First-principles data

Mg-Hg-In compound MgHgIn (I4mm), wavelength: 260, thickness: 10 by r2SCAN, for the best-conducting or the mean polarisation → energy of the lowest plasmon for the best-conducting or the mean polarisation 10.26 eV
Sb<sub>2</sub>SnTe<sub>4</sub> (R-3m) by r2SCAN with spin-orbit coupling → band gap by r2SCAN with spin-orbit coupling 0.15 eV, topological band gap by r2SCAN 0.15 eV
radium gold hydride (RaAuH<sub>2</sub>) (I4/mcm) by r2SCAN → calculated band gap 0.00 eV
B2 GaNi (Pm-3m), compare: structure by LDA against the same structure → energy in LDA above the lower structure in its try's report 22 meV per atom
TlP (P3121) by r2SCAN → formation energy 0.13 eV per atom
GeHNb<sub>3</sub> (P4<sub>2</sub>/mmc) by r2SCAN → formation energy -0.34 eV per atom
platinum silicide (Pt<sub>2</sub>Si<sub>3</sub>) (P6<sub>3</sub>/mmc) by r2SCAN → formation energy -0.54 eV per atom
Ca<sub>2</sub>GaISi (R3m) by r2SCAN+rVV10 → formation energy -0.96 eV per atom
Sc-Pd-Au compound ScPd<sub>3</sub>Au (Cmmm) by r2SCAN → resistivity at 300 K of a square wire 8 nm wide in r2SCAN 23.9 μΩ cm
Ba-Mg-In compound BaMgIn<sub>3</sub> (I-4m2) by r2SCAN → width of the hyperbolic range of photon energy 0.00 eV, chroma C* 2, lightness L* 80, redness a* 1, yellowness b* -2, least plasma energy over polarisations 2.86 eV
Ca<sub>2</sub>InSbSe<sub>4</sub> (Cmmm) by rev-vdW-DF2 → volume 26.6 Å³ per atom
ferroelectric H<sub>2</sub>KO<sub>4</sub>P by r2SCAN → static dielectric constant 5.9; vs experiment: static permittivity 4.9 (low-temperature value from linear fit of data 15 mK to 7 K, extrapolated to 0 K)
titanium palladium oxide (Ti<sub>3</sub>PdO) (Pm-3m) by r2SCAN → largest atomic moment 0.21 μB, magnetisation 0.17 T, size of the spin polarisation at Fermi level 52 %, lead of parallel spins over the best other order 13 meV per magnetic atom
hafnium nitride (Hf<sub>6</sub>N) (R-3) by r2SCAN → density 13.15 g/cm³, energy above competing phases -9 meV/atom, cohesive energy 6.75 eV/atom, states at Fermi level 0.74 per eV per atom
Re-Ga compound ReGa<sub>3</sub> (P6<sub>3</sub>/m) by PBE → density 8.34 g/cm³, energy above competing phases 275 meV/atom, cohesive energy 3.76 eV/atom, states at Fermi level 0.40 per eV per atom
Ba-Sn-Bi compound Ba<sub>6</sub>Sn<sub>2</sub>Bi (P-62m) by r2SCAN → largest atomic moment 0.07 μB, magnetisation 0.03 T, size of the spin polarisation at Fermi level 88 %, lead of parallel spins over the best other order 7 meV per magnetic atom
SbSeTh (P4/nmm) by r2SCAN+rVV10 → volume 26.6 Å³ per atom
cesium strontium iodide (Cs<sub>2</sub>SrI<sub>4</sub>) (I4/mmm) by r2SCAN+rVV10 → density 3.76 g/cm³, energy above competing phases 54 meV/atom, cohesive energy 3.16 eV/atom
MgTaNbO6 (P21/c) by the Bethe-Salpeter equation (on r2SCAN's bands) → binding energy of the lowest singlet exciton by the Bethe-Salpeter equation 1.098 eV, height of the first bright exciton above the lowest singlet 141 meV, separation of the lowest singlet from the first that isn't dark 141 meV, total oscillator strength of the first bright exciton 0.42 per nm³, best-polarised oscillator strength of the first bright exciton 1.3 per nm³, height of the lowest singlet exciton above the lowest triplet 291.1 meV
S<sub>2</sub>SrTe (P-42<sub>1</sub>m) by r2SCAN+rVV10 → calculated band gap 1.50 eV
AsCeNZn (P4/nmm) by r2SCAN → formation energy -1.15 eV per atom
YNiO3 (R-3) by r2SCAN+U → magnetic moment 0.20 μB per atom
palladium silver hydride (Pd<sub>2</sub>AgH<sub>2</sub>) (P6<sub>3</sub>/mmc) by r2SCAN → magnetic moment 0.00 μB per atom
AcB<sub>2</sub>C<sub>2</sub> (P4/mbm) by r2SCAN, at 300 K with vibrations → volume at 300 K with vibrations by r2SCAN 12.60 Å³ per atom
potassium copper chloride (KCuCl<sub>2</sub>) (I4/mcm) by r2SCAN → magnetic moment 0.00 μB per atom
FO<sub>2</sub>Re (Cmmm) by r2SCAN+rVV10 → magnetic moment 0.00 μB per atom
Br<sub>4</sub>OV<sub>2</sub> (C2/m) by r2SCAN+rVV10, averaged at 300 K → mean hole mass 6.26 mₑ
F<sub>5</sub>KO<sub>8</sub>Ta<sub>4</sub> (C222<sub>1</sub>) by r2SCAN → density 6.20 g/cm³, energy above competing phases 97 meV/atom, cohesive energy 6.49 eV/atom
GdFeO3-type NaO<sub>3</sub>Pa by r2SCAN → electronic permittivity 4.17, lowest optical vibration at Γ 49 cm⁻¹, highest vibration at Γ, with the longitudinal shift 785 cm⁻¹, mean frequency of the polar vibrations 121 cm⁻¹
SrCa8P (P-3m1) by r2SCAN → volume 42.4 Å³ per atom
rock-salt SYb (Fm-3m) by PBEsol → mean linear thermal expansion at 300 K in the full quasi-harmonic approximation by PBEsol 14.3 10⁻⁶/K, share of the other modes' expansion at 300 K that stiffening modes cancel, by PBEsol 0.0 %
potassium palladium boride (KPd<sub>3</sub>B) (P6/mmm) by r2SCAN, from the Fermi surface → mean plasma frequency 4.11 eV